Calculated properties

Formula, Symmetry, Case, Method, Electron effective mass [m_0]
ZnCdTe2, R3m, -1% biaxial strain in the (0001) plane, PBE+rVV10L, 0.06